Relaxed structures from a DFT study of V on Si's site at the Si core of the 30° Shockley partial in SiC (F-43m)

They can include metastable forms and reference structures, such as a clean host or a free molecule. Learned potentials proposed many of the starting structures, and made any amorphous part.

The defect in the dipole's cell (C288Si287V, charge -1, net moment 2 μB), relaxed in r2SCAN:
576
Lattice="16.4965 -15.1155 0.7512 15.6266 15.1155 -0.6638 0 0 12.3218" pbc="T T T"
C 9.607 7.228 -0.274
Si 20.343 5.346 -0.166
C 20.322 7.226 -0.172
Si 11.403 7.858 -0.189
Si 22.093 7.859 -0.227
C 11.42 9.751 -0.169
C 16.854 2.197 -0.055
Si 13.273 2.825 -0.091
Si 18.62 2.83 -0.079
C 13.224 4.71 -0.142
C 18.573 4.714 -0.124
Si 15.005 5.338 -0.122
C 14.987 7.223 -0.133
Si 16.767 7.851 -0.128
C 16.771 9.737 -0.104
Si 13.217 10.375 -0.11
Si 18.547 10.363 -0.123
C 18.568 12.248 -0.072
Si 11.668 0.3 0.041
Si 16.937 0.311 0.031
C 13.265 12.258 -0.043
Si 15.061 12.905 -0.021
C 9.975 -0.362 0.115
Si 9.988 -2.252 0.229
Si 20.636 -2.19 0.179
C 22.511 -5.345 0.316
C 24.294 -2.794 0.324
Si 8.252 -4.815 0.367
Si 24.303 -4.695 0.384
C 8.273 -2.994 0.36
C 6.463 -5.391 0.453
Si 4.704 -2.233 0.548
Si 26.113 -2.189 0.599
C 26.175 -0.352 0.746
C 4.736 -0.337 0.658
Si 3.047 0.318 0.743
C 31.694 -0.317 0.831
Si 29.924 0.317 0.902
C 3.238 2.211 0.913
Si 5.057 2.82 0.974
C 5.098 4.713 1.058
Si 26.537 2.886 1.168
C 26.542 4.775 1.167
Si 6.903 5.319 1.189
Si 8.708 7.874 1.24
C 7.369 -0.501 1.259
C 8.786 2.145 1.317
C 24.753 2.348 1.258
C 10.526 4.701 1.328
Si 22.998 5.386 1.289
C 22.983 7.256 1.297
Si 10.566 2.81 1.384
Si 21.275 2.846 1.403
C 15.904 4.71 1.427
C 21.236 4.73 1.366
Si 12.314 5.335 1.38
Si 17.679 5.339 1.416
C 12.305 7.224 1.363
C 17.658 7.223 1.407
Si 14.092 7.854 1.404
Si 19.433 7.85 1.379
C 14.105 9.741 1.43
C 19.43 9.731 1.399
Si 15.889 10.373 1.446
C 23.105 -0.303 1.518
Si 24.771 0.519 1.54
C 14.181 2.195 1.473
C 19.516 2.205 1.465
Si 15.953 2.825 1.473
C 15.93 12.262 1.507
Si 17.716 12.897 1.496
C 12.525 -0.324 1.619
C 17.844 -0.318 1.582
Si 9.001 0.27 1.571
Si 14.281 0.31 1.582
Si 19.602 0.319 1.551
C 14.404 -12.898 1.697
Si 16.179 -12.273 1.673
C 16.232 -10.379 1.732
Si 18.015 -9.755 1.743
Si 16.219 -4.719 1.738
C 16.173 -2.833 1.688
Si 12.609 -2.209 1.706
Si 17.943 -2.203 1.683
Si 12.689 -9.738 1.785
C 12.69 -7.853 1.798
C 18.031 -7.863 1.765
Si 14.464 -7.231 1.767
Si 19.818 -7.239 1.8
C 14.446 -5.345 1.753
C 19.809 -5.347 1.78
Si 10.887 -4.734 1.817
Si 21.597 -4.713 1.828
C 10.855 -2.851 1.781
C 21.556 -2.823 1.763
Si 7.358 -2.303 1.841
Si 23.34 -2.164 1.787
C 23.414 -7.888 1.918
Si 9.136 -7.247 1.898
C 9.124 -5.377 1.91
C 25.216 -5.333 1.962
Si 5.575 -4.763 2.009
C 5.589 -2.892 2.037
Si 27.02 -4.707 2.109
Si 5.797 0.274 2.114
C 27.046 -2.801 2.18
Si 28.884 -2.189 2.256
C 2.19 -0.325 2.276
Si 0.436 0.314 2.324
C 29.088 -0.34 2.4
V 27.139 0.246 2.51
C 5.989 2.154 2.504
C 27.383 2.311 2.682
Si 25.666 5.384 2.736
Si 7.816 2.745 2.78
Si 23.896 2.942 2.826
C 7.813 4.663 2.766
C 23.879 4.798 2.817
Si 9.607 5.321 2.84
C 9.608 7.226 2.807
C 22.161 2.228 2.943
C 13.22 4.706 2.938
Si 20.345 5.349 2.914
C 14.988 7.223 2.947
C 20.324 7.231 2.908
Si 11.403 7.858 2.888
Si 22.096 7.867 2.853
C 11.419 9.752 2.907
Si 22.218 0.337 3.045
C 11.483 2.184 2.967
C 16.857 2.198 3.025
Si 13.267 2.819 2.991
Si 18.621 2.831 3
C 18.575 4.715 2.956
Si 15.003 5.336 2.959
Si 16.769 7.853 2.951
C 16.777 9.741 2.974
Si 13.214 10.377 2.971
Si 18.557 10.368 2.956
C 13.256 12.26 3.043
C 18.6 12.259 3.006
C 15.192 -0.32 3.128
C 20.481 -0.31 3.117
Si 11.585 0.302 3.133
Si 16.946 0.312 3.109
Si 15.049 12.905 3.061
C 17.061 -12.903 3.201
Si 18.853 -12.276 3.212
C 13.511 -2.839 3.245
C 18.853 -2.832 3.249
Si 15.272 -2.205 3.216
C 9.791 -0.342 3.216
Si 13.514 -12.262 3.262
C 13.577 -10.361 3.307
C 18.905 -10.383 3.283
Si 20.7 -9.764 3.338
Si 15.346 -9.745 3.282
C 15.357 -7.854 3.303
Si 17.135 -7.232 3.302
C 11.785 -5.355 3.342
C 17.12 -5.344 3.288
Si 13.552 -4.723 3.294
Si 18.901 -4.718 3.304
Si 9.944 -2.219 3.314
Si 20.629 -2.193 3.263
C 10.031 -7.862 3.412
C 20.72 -7.867 3.354
Si 11.802 -7.235 3.351
Si 22.514 -7.24 3.43
C 22.518 -5.334 3.397
C 24.319 -2.765 3.409
C 6.455 -5.373 3.534
Si 8.217 -4.735 3.453
Si 24.314 -4.681 3.465
C 8.179 -2.816 3.452
Si 4.766 -2.242 3.623
C 4.948 -0.349 3.714
Si 26.159 -2.193 3.764
Si 3.145 0.303 3.805
C 31.657 -0.318 3.934
Si 29.889 0.319 3.967
Si 24.792 0.523 3.993
C 3.262 2.199 3.987
Si 5.072 2.81 4.047
C 5.104 4.708 4.13
C 26.311 -0.4 4.245
Si 26.544 2.912 4.223
C 24.779 2.342 4.347
C 26.543 4.789 4.269
Si 6.905 5.318 4.266
Si 8.708 7.873 4.32
C 8.751 2.127 4.416
C 10.518 4.691 4.41
C 21.234 4.731 4.447
Si 22.996 5.389 4.375
C 12.303 7.221 4.442
C 22.983 7.257 4.376
C 19.512 2.206 4.547
Si 10.552 2.796 4.471
Si 21.27 2.847 4.486
C 15.905 4.71 4.506
Si 12.311 5.33 4.461
Si 17.679 5.339 4.496
C 17.658 7.222 4.487
Si 19.432 7.849 4.46
Si 14.092 7.851 4.483
C 14.106 9.738 4.508
C 19.428 9.728 4.482
Si 15.891 10.371 4.523
C 23.178 -0.265 4.58
Si 14.285 0.309 4.644
Si 19.59 0.32 4.641
C 14.184 2.194 4.55
Si 15.955 2.825 4.552
C 15.935 12.26 4.579
Si 17.72 12.897 4.566
C 12.533 -0.327 4.667
C 17.836 -0.318 4.668
C 14.399 -12.899 4.778
Si 16.175 -12.272 4.753
C 16.231 -10.378 4.813
Si 18.014 -9.752 4.823
C 18.032 -7.86 4.846
Si 14.465 -7.229 4.848
C 14.446 -5.344 4.836
Si 16.219 -4.719 4.82
C 10.855 -2.856 4.836
C 16.171 -2.833 4.771
C 21.571 -2.808 4.843
Si 12.609 -2.212 4.773
Si 17.94 -2.202 4.766
Si 8.929 0.262 4.823
Si 12.691 -9.733 4.863
C 12.691 -7.849 4.883
Si 19.82 -7.234 4.881
C 19.814 -5.341 4.861
Si 10.888 -4.737 4.883
Si 21.604 -4.703 4.908
Si 23.363 -2.134 4.867
C 23.416 -7.888 4.997
Si 9.136 -7.249 4.96
C 9.124 -5.381 4.956
C 25.219 -5.335 5.044
Si 5.572 -4.769 5.101
C 5.577 -2.901 5.149
Si 7.336 -2.296 5.102
Si 27.03 -4.736 5.199
C 27.073 -2.861 5.289
Si 28.876 -2.21 5.346
C 2.206 -0.323 5.321
Si 0.45 0.316 5.379
Si 5.72 0.291 5.366
C 29.002 -0.315 5.517
Si 27.24 0.334 5.641
C 5.957 2.178 5.603
C 7.341 -0.489 5.681
C 27.373 2.233 5.746
C 7.808 4.671 5.848
Si 25.656 5.395 5.819
Si 7.797 2.759 5.871
Si 23.899 2.906 5.897
C 23.88 4.781 5.895
Si 9.605 5.322 5.922
C 9.609 7.226 5.887
Si 22.093 7.859 5.934
C 11.501 2.185 6.045
C 22.16 2.228 6.02
C 13.224 4.709 6.018
C 18.573 4.714 6.038
Si 15.005 5.337 6.039
Si 20.343 5.346 5.996
C 14.987 7.222 6.027
C 20.322 7.226 5.989
Si 11.407 7.849 5.972
Si 16.767 7.851 6.032
C 11.428 9.736 5.993
Si 18.548 10.362 6.037
Si 22.26 0.346 6.1
C 16.854 2.197 6.107
Si 13.274 2.825 6.069
Si 18.62 2.83 6.083
C 16.771 9.736 6.055
Si 13.221 10.37 6.051
C 18.569 12.247 6.088
C 13.272 12.259 6.12
Si 15.067 12.898 6.14
C 15.175 -0.319 6.211
C 20.503 -0.303 6.184
Si 11.668 0.3 6.202
Si 16.937 0.311 6.193
C 17.066 -12.903 6.275
Si 13.524 -12.27 6.336
Si 18.859 -12.276 6.287
C 13.5 -2.834 6.327
C 18.856 -2.83 6.327
Si 15.265 -2.204 6.297
Si 20.633 -2.187 6.339
C 9.975 -0.362 6.276
C 13.567 -10.375 6.388
C 18.908 -10.384 6.358
Si 15.344 -9.751 6.362
Si 20.703 -9.767 6.415
C 15.355 -7.86 6.383
C 20.722 -7.868 6.433
Si 11.796 -7.23 6.432
Si 17.135 -7.235 6.382
C 11.776 -5.348 6.424
C 17.121 -5.346 6.368
Si 13.546 -4.72 6.375
Si 18.903 -4.717 6.383
Si 9.988 -2.252 6.39
C 10.02 -7.844 6.497
Si 22.516 -7.24 6.509
C 22.521 -5.332 6.477
Si 8.252 -4.815 6.528
Si 24.318 -4.678 6.544
C 8.273 -2.994 6.521
C 24.324 -2.757 6.489
C 6.463 -5.391 6.614
Si 4.705 -2.234 6.708
Si 26.159 -2.167 6.807
C 4.737 -0.337 6.819
Si 3.049 0.318 6.903
C 31.688 -0.322 7.002
Si 29.931 0.316 7.05
C 3.239 2.211 7.074
Si 5.058 2.821 7.135
C 26.316 -0.285 7.157
C 5.099 4.714 7.218
Si 26.527 2.896 7.304
C 26.543 4.771 7.337
Si 6.904 5.319 7.349
C 7.369 -0.501 7.42
C 24.753 2.348 7.422
Si 8.709 7.873 7.4
C 8.786 2.145 7.478
Si 10.566 2.809 7.545
C 10.526 4.699 7.489
C 21.236 4.729 7.528
Si 12.315 5.332 7.542
Si 22.996 5.387 7.451
C 12.307 7.219 7.525
C 22.982 7.257 7.458
Si 19.433 7.85 7.54
C 23.091 -0.31 7.649
C 14.181 2.195 7.634
C 19.517 2.205 7.628
Si 15.953 2.825 7.635
Si 21.275 2.844 7.565
C 15.904 4.71 7.588
Si 17.679 5.339 7.578
C 17.658 7.223 7.568
Si 14.093 7.851 7.565
C 14.107 9.739 7.591
C 19.43 9.731 7.559
Si 15.892 10.37 7.607
C 17.846 -0.318 7.745
Si 9.001 0.269 7.731
Si 14.281 0.31 7.744
Si 19.604 0.32 7.714
C 15.935 12.259 7.668
Si 17.72 12.895 7.656
Si 16.184 -12.273 7.832
C 16.172 -2.833 7.849
Si 17.943 -2.203 7.845
C 12.525 -0.324 7.78
Si 24.735 0.528 7.765
C 14.404 -12.902 7.854
C 16.231 -10.381 7.892
Si 18.016 -9.755 7.903
Si 12.69 -9.738 7.942
C 18.031 -7.863 7.926
Si 14.464 -7.232 7.927
C 14.445 -5.346 7.914
C 19.81 -5.346 7.941
Si 16.219 -4.719 7.899
C 10.854 -2.851 7.942
C 21.557 -2.823 7.922
Si 12.609 -2.209 7.867
Si 23.338 -2.158 7.942
C 12.69 -7.854 7.96
Si 19.819 -7.238 7.961
Si 10.887 -4.734 7.978
Si 21.599 -4.711 7.988
Si 7.358 -2.303 8.002
C 23.416 -7.886 8.079
Si 9.135 -7.244 8.061
C 9.123 -5.375 8.072
C 25.221 -5.332 8.122
Si 5.575 -4.763 8.169
C 5.589 -2.892 8.197
Si 27.029 -4.729 8.268
C 27.071 -2.841 8.34
Si 5.798 0.274 8.274
Si 28.887 -2.216 8.419
C 2.193 -0.326 8.436
Si 0.443 0.315 8.485
C 29.043 -0.323 8.571
Si 27.311 0.325 8.663
C 5.99 2.154 8.665
C 27.383 2.229 8.813
Si 7.816 2.744 8.94
C 7.813 4.663 8.927
Si 25.662 5.385 8.898
Si 23.897 2.943 8.991
C 23.877 4.799 8.98
Si 9.607 5.32 9.001
C 9.608 7.225 8.967
Si 11.405 7.851 9.05
Si 22.094 7.868 9.014
C 11.483 2.183 9.128
C 22.166 2.223 9.105
C 13.22 4.705 9.1
C 18.575 4.715 9.118
Si 15.003 5.336 9.12
Si 20.344 5.349 9.076
C 14.988 7.222 9.109
C 20.323 7.23 9.07
Si 16.769 7.852 9.113
C 11.422 9.741 9.069
C 16.778 9.74 9.136
Si 13.216 10.371 9.133
Si 18.558 10.367 9.118
Si 22.234 0.329 9.206
C 16.858 2.197 9.186
Si 13.267 2.819 9.153
Si 18.622 2.831 9.162
C 13.261 12.26 9.203
C 18.601 12.259 9.167
Si 15.057 12.898 9.223
C 15.193 -0.32 9.29
C 20.49 -0.31 9.281
Si 11.585 0.302 9.294
Si 16.948 0.312 9.272
C 17.062 -12.904 9.361
Si 13.531 -12.267 9.416
Si 18.855 -12.276 9.373
C 18.905 -10.383 9.444
Si 15.345 -9.75 9.443
C 17.119 -5.346 9.448
C 13.511 -2.839 9.406
C 18.853 -2.832 9.409
Si 15.272 -2.206 9.377
Si 20.63 -2.195 9.424
C 9.791 -0.342 9.377
C 13.568 -10.374 9.466
Si 20.7 -9.763 9.499
C 15.354 -7.86 9.463
C 20.721 -7.866 9.515
Si 11.801 -7.236 9.512
Si 17.134 -7.235 9.462
C 11.785 -5.356 9.503
Si 13.552 -4.723 9.455
Si 18.901 -4.72 9.464
Si 9.943 -2.218 9.475
C 10.03 -7.863 9.574
Si 22.516 -7.239 9.591
C 22.521 -5.331 9.557
Si 8.216 -4.733 9.615
Si 24.319 -4.678 9.624
C 8.178 -2.815 9.614
C 24.331 -2.752 9.565
C 6.454 -5.372 9.695
Si 4.767 -2.243 9.784
Si 26.187 -2.185 9.876
C 4.951 -0.349 9.874
Si 3.148 0.303 9.965
C 31.662 -0.323 10.087
Si 29.911 0.315 10.147
Si 24.786 0.52 10.131
C 3.262 2.198 10.147
C 26.437 -0.321 10.171
Si 5.072 2.809 10.208
C 5.104 4.708 10.291
Si 26.544 2.898 10.395
C 26.551 4.772 10.416
Si 6.905 5.317 10.426
C 24.785 2.34 10.509
Si 22.995 5.39 10.537
C 22.981 7.259 10.537
Si 8.707 7.871 10.479
C 8.751 2.127 10.577
Si 10.552 2.796 10.632
Si 21.273 2.845 10.648
C 10.518 4.692 10.572
C 21.234 4.729 10.608
Si 12.311 5.33 10.623
C 12.302 7.221 10.606
C 17.657 7.222 10.649
Si 19.432 7.849 10.621
Si 14.092 7.851 10.645
C 19.428 9.728 10.644
C 14.184 2.194 10.711
C 19.514 2.205 10.708
Si 15.954 2.825 10.714
C 15.905 4.71 10.668
Si 17.679 5.339 10.658
C 14.106 9.738 10.67
Si 15.891 10.371 10.686
C 15.936 12.259 10.742
Si 17.721 12.897 10.728
C 12.533 -0.327 10.828
C 17.841 -0.318 10.83
C 23.201 -0.279 10.763
Si 14.285 0.309 10.806
Si 19.597 0.319 10.804
C 14.398 -12.902 10.936
Si 16.179 -12.272 10.915
C 16.172 -2.833 10.932
Si 12.609 -2.212 10.934
Si 17.941 -2.203 10.927
C 16.229 -10.379 10.973
Si 18.014 -9.753 10.984
Si 12.694 -9.736 11.026
C 12.691 -7.853 11.042
C 18.03 -7.861 11.006
Si 14.464 -7.231 11.009
Si 19.819 -7.237 11.042
C 14.445 -5.346 10.997
C 19.812 -5.343 11.021
Si 10.888 -4.737 11.044
Si 16.219 -4.719 10.981
C 10.855 -2.856 10.997
C 21.569 -2.813 11.001
Si 23.362 -2.15 11.032
Si 8.928 0.262 10.984
Si 9.135 -7.248 11.12
C 9.124 -5.38 11.116
Si 21.602 -4.707 11.069
C 23.415 -7.89 11.157
C 25.215 -5.338 11.202
Si 5.572 -4.768 11.262
Si 27.023 -4.733 11.349
C 5.577 -2.901 11.311
Si 7.335 -2.296 11.264
C 27.058 -2.855 11.421
Si 28.872 -2.21 11.509
C 2.209 -0.323 11.479
Si 0.454 0.316 11.541
Si 5.72 0.291 11.528
C 29.01 -0.319 11.669
Si 27.244 0.322 11.742
C 7.34 -0.489 11.843
C 5.957 2.178 11.764
C 27.38 2.223 11.902
Si 7.796 2.76 12.032
C 7.808 4.672 12.009
Si 25.658 5.39 11.977
Si 23.904 2.907 12.061
C 23.881 4.781 12.052
Si 9.605 5.323 12.083
C 11.5 2.185 12.206
C 22.164 2.226 12.18
C 20.512 -0.305 12.348
Si 22.274 0.343 12.277
C 17.066 -12.903 12.435
Si 18.858 -12.277 12.448
C 15.175 -0.319 12.371
Si 13.526 -12.273 12.505
C 13.567 -10.377 12.549
C 18.907 -10.385 12.519
Si 15.344 -9.752 12.526
C 15.355 -7.861 12.544
Si 17.134 -7.235 12.544
C 17.121 -5.346 12.529
Si 13.546 -4.72 12.536
Si 18.902 -4.718 12.544
C 13.5 -2.835 12.487
C 18.857 -2.83 12.488
Si 15.265 -2.205 12.458
Si 20.701 -9.769 12.575
C 20.719 -7.873 12.594
Si 11.797 -7.231 12.593
C 11.776 -5.348 12.584
C 10.021 -7.848 12.651
Si 22.511 -7.247 12.67
